r2SCAN predicts that yttrium substituting for scandium (YSc) in H1 S1 Sc1 in P-6m2, no. 187 (site fraction 1/8) has an a-axis lattice constant of 3.533 Å, a lattice parameter c of 3.557 Å, an average distance from the impurity site to the 3 nearest atoms of 2.132 Å and a relative variation of the volume per atom of 2.838 %.
r2SCAN gives Lu substituting for Sc in Sc3C2 in R-3c (1 in 18) an a-axis lattice constant of 5.742 Å, a lattice parameter c of 16.16 Å, an average distance from the impurity site to the 4 nearest atoms of 2.410 Å and a relative variation of the volume per atom of 0.888 %.
r2SCAN gives iodine substituting for bromine (IBr) in Ba2 Br2 F1 H1 in P-4m2, no. 115 (site fraction 1/8) an a-axis lattice constant of 4.561 Å, a lattice parameter c of 7.459 Å, an average distance from the impurity site to the 9 nearest atoms of 3.488 Å and a relative variation of the volume per atom of 1.936 %.
PBEsol predicts that ruthenium substituting for iridium (RuIr) in Ge2 Ir2 U1 in I4/mmm, no. 139 (site fraction 1/10) (remark: not the ground state) has an a-axis lattice constant of 4.077 Å, a lattice parameter c of 10.27 Å, an average distance from the impurity site to the 4 nearest atoms of 2.416 Å and a relative variation of the volume per atom of 0.002 %.
r2SCAN gives bromine substituting for tellurium (BrTe) (4-fold site) in Rh3 Te8 in R-3, no. 148 (site fraction 1/24) an a-axis lattice constant of 9.233 Å, a lattice parameter c of 11.18 Å, an average distance from the impurity site to the 4 nearest atoms of 2.906 Å and a relative variation of the volume per atom of 0.076 %.
PBEsol gives strontium substituting for europium (SrEu) in Au5 Eu1 in P6/mmm, no. 191 (site fraction 1/6) an a-axis lattice constant of 5.535 Å, a lattice parameter c of 4.612 Å, an average distance from the impurity site to the 18 nearest atoms of 3.477 Å and a relative variation of the volume per atom of 0.218 %.
r2SCAN predicts that CdZn4Te5 in Cm has an a-axis lattice constant of 14.54 Å, a b-axis lattice constant of 4.374 Å and a lattice parameter c of 10.75 Å.
When In1 N1 Ti2 (hexagonal, P63/mmc) is measured, the density is 6.54 g/cm³ (X-ray density). r2SCAN gives In1 N1 Ti2 in R-3m, no. 166 an a-axis lattice constant of 3.069 Å, a lattice parameter c of 21.11 Å, a D$_{calc}$ of 6.499 g/cm^3, a mean nearest-neighbour distance of 2.316 Å and a minimum nearest-neighbour distance of 2.094 Å.
r2SCAN predicts that In5 Pt1 Y3 in P-62m, no. 189 has an a-axis lattice constant of 7.477 Å, a lattice parameter c of 4.468 Å, a D$_{calc}$ of 7.951 g/cm^3, a mean nearest-neighbour distance of 2.909 Å and a minimum nearest-neighbour distance of 2.869 Å.
r2SCAN predicts that Mo3 W4 in C2/m, no. 12 has an a-axis lattice constant of 9.484 Å, a b-axis lattice constant of 4.471 Å and a lattice parameter c of 5.242 Å.
r2SCAN predicts that indium substituting for phosphorus (InP) in chalcopyrite-type CuPN$_{2}$ (site fraction 1/8) has an a-axis lattice constant of 4.489 Å, a lattice parameter c of 7.943 Å, an average distance from the impurity site to the 4 nearest atoms of 2.067 Å and a relative variation of the volume per atom of 4.579 %.
r2SCAN gives zinc substituting for gallium (ZnGa) in Co1 Ga1 Nb1 Rh1 in F-43m, no. 216 (site fraction 1/8) an a-axis lattice constant of 6.095 Å, an average distance from the impurity site to the 8 nearest atoms of 2.648 Å and a relative variation of the volume per atom of -0.229 %.
r2SCAN gives Cu3 Pd3 Sn2 in Pmm2, no. 25 an a-axis lattice constant of 4.506 Å, a b-axis lattice constant of 5.768 Å and a lattice parameter c of 4.649 Å.
r²SCAN+D3(BJ) gives vanadium substituting for molybdenum in 2H-molybdenum diselenide (x_V = 25%) an a-axis lattice constant of 3.307 Å, a lattice parameter c of 12.95 Å, an average distance from the impurity site to the 6 nearest atoms of 2.482 Å and a relative variation of the volume per atom of -0.177 %.
HSE06 gives Al1 Br1 H6 O4 in C2/c, no. 15 an a-axis lattice constant of 9.094 Å, a b-axis lattice constant of 13.63 Å and a lattice parameter c of 5.178 Å.
r2SCAN predicts that silicon substituting for carbon (SiC) (next to 3 Nb and 2 Ta) in ordered Ta$_{0.5}$Nb$_{0.5}$C in P-6m2, no. 187 (site fraction 1/16) has an a-axis lattice constant of 3.734 Å, a lattice parameter c of 4.471 Å, an average distance from the impurity site to the 5 nearest atoms of 2.389 Å and a relative variation of the volume per atom of 3.079 %.
HSE06 gives Te substituting for Br in Cs2PtCl2Br2 in Pmm2 (1 in 8) an a-axis lattice constant of 4.835 Å, a b-axis lattice constant of 7.784 Å, a lattice parameter c of 7.785 Å, a mean shortest interatomic distance from the doping site of 2.521 Å and a relative variation of the volume per atom of 1.842 %.
r2SCAN predicts that zinc substituting for aluminum (ZnAl) (site 2 of 3) in ordered In$_{0.2}$Ga$_{0.2}$Al$_{0.6}$N in Cm, no. 8 (site fraction 1/9) has an a-axis lattice constant of 10.66 Å, a b-axis lattice constant of 3.188 Å, a lattice parameter c of 7.860 Å, an average distance from the impurity site to the 4 nearest atoms of 2.031 Å and a relative variation of the volume per atom of 0.941 %.
r2SCAN predicts that MoFeGa in P-62m has an a-axis lattice constant of 6.996 Å and a lattice parameter c of 2.774 Å.
r2SCAN predicts that Pd2 Sb1 Sr1 in Pnma, no. 62 has an a-axis lattice constant of 7.847 Å, a b-axis lattice constant of 7.128 Å, a lattice parameter c of 6.450 Å, a D$_{calc}$ of 7.772 g/cm^3, a mean nearest-neighbour distance of 2.778 Å and a minimum nearest-neighbour distance of 2.664 Å.
r2SCAN gives RuIr4Co3 in P4/mmm an a-axis lattice constant of 2.686 Å, a lattice parameter c of 14.46 Å, a D$_{calc}$ of 16.66 g/cm^3, a mean nearest-neighbour distance of 2.610 Å and a minimum nearest-neighbour distance of 2.592 Å.
r2SCAN predicts that titanium substituting for hafnium (TiHf) (site 2 of 2) in Ba1 Hf3 N4 in P6$_{3}$/mmc, no. 194 (site fraction 1/18) has an a-axis lattice constant of 3.265 Å, a lattice parameter c of 23.17 Å, an average distance from the impurity site to the 6 nearest atoms of 2.221 Å and a relative variation of the volume per atom of -0.688 %.
r2SCAN predicts that antimony substituting for tellurium (SbTe) (site 3 of 3) in Cd1 Pb5 Se3 Te3 in P3m1, no. 156 (site fraction 1/12) has an a-axis lattice constant of 4.420 Å, a lattice parameter c of 21.76 Å, an average distance from the impurity site to the 6 nearest atoms of 3.135 Å and a relative variation of the volume per atom of -0.481 %.
r2SCAN predicts that C5 Hf4 Mo1 in R-3m, no. 166 (remark: doubtful: the cell's symmetry or starting geometry may have kept it from a lower structure) has an a-axis lattice constant of 3.237 Å and a lattice parameter c of 39.64 Å.